First-principles data

When cubic NdS(100)/cubic Co2FeAl(100) is calculated with r2SCAN+rVV10, the work of separation is 1.38 J/m², the shortest distance across is 3.01 Å and the contact potential is -1.69 eV. When LaTlF4 (space group P4/mmm, no. 123) is calculated with DFT-r2SCAN, the shear modulus is 25 GPa and the Young's modulus is 66 GPa. When a vertical WTeS/TiNBr heterostructure of monolayers is calculated with HSE06 with r2SCAN's spin-orbit shift, the theoretical lower sheet's gap is 1.60 eV and the theoretical upper sheet's gap is 1.65 eV. When Pbam PbZrO3(001) on F-43m CdS(100) is calculated with r2SCAN+rVV10, the work of separation is 1.02 J/m², the shortest distance across is 2.18 Å and the interface dipole is 0.0278 eV. When cubic ZnSe(110)/tetragonal CuInS2(110) is calculated with r2SCAN+rVV10, the work of separation is 1.19 J/m², the shortest distance across is 2.30 Å and the interface dipole is -0.0412 eV. When the orthorhombic CaCl2(010)/rhombohedral Al2O3(0001) interface is calculated with r2SCAN+rVV10 with HSE06 band edges, the valence offset (film less substrate) is 0.517 eV and the conduction offset (film less substrate) is -0.634 eV. When the orthorhombic BaTiO3(010)/monoclinic GdTaO4(001) interface is calculated with r2SCAN+rVV10 with HSE06 band edges (remark: 4f levels left out), the valence offset (film less substrate) is -0.258 eV and the conduction offset (film less substrate) is -2.35 eV. When the orthorhombic P(010)/cubic GaN(110) interface is calculated with r2SCAN+rVV10 with HSE06 band edges, the valence offset (film less substrate) is 3.40 eV and the conduction offset (film less substrate) is 0.789 eV. We ran a dielectric-dependent hybrid + SOC on β-Ga2O3/β-AlIn0.25Ga0.75O3 on β-Ga2O3(010) (remark: this method failed a lab check: barrier for holes) and found that its hole barrier from the first layer into the second is 0.0690 eV. We ran DFT-r2SCAN on HfK2O3 (space group P6_3/mcm, no. 193) and found that its density is 5.60 g/cm³, its energy above competing phases is -29 meV/atom and its cohesive energy is 5.50 eV/atom. When monoclinic Cu6Sn5(110)/cubic PrH2(110) is calculated with r2SCAN+rVV10, the work of separation is 1.57 J/m², the shortest distance across is 1.64 Å and the contact potential is 2.58 eV. When hexagonal Ti2InN(0001)/hexagonal CaIn2P2(0001) is calculated with r2SCAN+rVV10, the shortest distance across is 2.80 Å and the interface dipole is 0.292 eV. When Ba2GeTe2Se2 (space group P2_1/m, no. 11) is calculated with DFT-HSE06, the complexity factor of the electrons in HSE06 is 3.9, the electron mass in HSE06, in the lightest direction is 0.28 mₑ, the electron mass in HSE06, in the heaviest direction is 11.21 mₑ, the least vertical distance from the electrons' band to the next, near its edge, in HSE06 is 0.31 eV, the assured complexity factor of the electrons in HSE06 is 3.9 and the assured density-of-states mass of the electrons in HSE06 is 1.48 mₑ. We ran r2SCAN+rVV10 on hexagonal YB2(10-10)/cubic CeO2(111) (remark: this method failed a lab check: work of separation) and found that its work of separation is 2.84 J/m². When cubic PtAs2(100)/tetragonal Ba2SnO4(001) is calculated with r2SCAN+rVV10, the work of separation is 0.452 J/m², the shortest distance across is 1.88 Å and the interface dipole is 4.41 eV. When the cubic InP(110)/tetragonal CdGeAs2(110) interface is calculated with r2SCAN+rVV10 with HSE06 band edges, the valence offset (film less substrate) is -0.480 eV and the conduction offset (film less substrate) is 0.448 eV. We ran DFT-r2SCAN on PdGe on top of AlGaAs2(001) and found that its interface energy is 0.903 J/m². We ran r2SCAN+rVV10 on tetragonal Rb2CaH4(001)/hexagonal MoTe2(0001) and found that its work of separation is 0.245 J/m², its shortest distance across is 3.65 Å and its interface dipole is -0.580 eV. When orthorhombic SrHfO3(010)/cubic ZnAl2O4(100), fit 2 is calculated with r2SCAN+rVV10, the shortest distance across is 1.80 Å and the interface dipole is -0.986 eV. We ran DFT-r2SCAN on Zn2Mg5Ca (space group Immm, no. 71) and found that its energy of formation is -0.11 eV/atom. We ran r2SCAN+rVV10 on hexagonal Zr5Al3C(10-10)/hexagonal YB2(10-11) and found that its work of separation is 2.87 J/m², its shortest distance across is 2.09 Å and its contact potential is 1.38 eV. We ran r2SCAN+rVV10 with HSE06 band edges on Imm2 Cu2SnTe3(010) on P212121 BaSiO3(001) (remark: this method failed a lab check: a barrier's change between two metals on one substrate) and found that its electron barrier is 3.15 eV and its hole barrier is 3.31 eV. When cubic Li(100)/monoclinic Nb6C5(11-1) is calculated with r2SCAN+rVV10, the work of separation is 2.48 J/m², the shortest distance across is 2.03 Å and the contact potential is -1.35 eV. When the Zn8Ni4Na(101) surface (space group I4/mmm, no. 139) (no spin) is calculated with DFT-r2SCAN, the surface energy is 1.41 J/m2. When tetragonal VNi3(101)/rhombohedral B6As(10-11) is calculated with r2SCAN+rVV10 (remark: this method failed a lab check: work of separation), the work of separation is 4.17 J/m². We ran r2SCAN+rVV10 on monoclinic TaAs2(20-1)/InSe(0001) [P-6m2], fit 2 (remark: this method failed a lab check: work of separation) and found that its work of separation is 0.296 J/m². We ran r2SCAN+rVV10 on Pnma NiSi(001) on Pnma Zr3N4(101) and found that its shortest distance across is 1.72 Å and its interface dipole is 1.34 eV. We ran r2SCAN+rVV10 on P63/mmc Hf(10-10) on Pna21 MgGeN2(100) and found that its shortest distance across is 2.00 Å and its interface dipole is 0.298 eV. We ran r2SCAN+rVV10 with HSE06 band edges on the hexagonal CaIn2P2(0001)/hexagonal MoTe2(0001) interface and found that its valence offset (film less substrate) is 0.669 eV and its conduction offset (film less substrate) is 0.602 eV. We ran r2SCAN+rVV10 with HSE06 band edges on the orthorhombic Na3AgO2(110)/tetragonal Cu2CdSiTe4(001) interface and found that its valence offset (film less substrate) is -0.340 eV and its conduction offset (film less substrate) is 0.815 eV. When Pm-3m ZrIr3(111) on Pm-3m HfIr3(111) is calculated with r2SCAN+rVV10, the work of separation is 6.06 J/m², the shortest distance across is 2.78 Å and the contact potential is -0.115 eV. We ran r2SCAN+rVV10 with HSE06 band edges on a vertical ZrSSe/WTeS heterostructure of monolayers (remark: this method failed a lab check: barrier for holes) and found that its hole barrier from the lower sheet into the upper is 0.268 eV.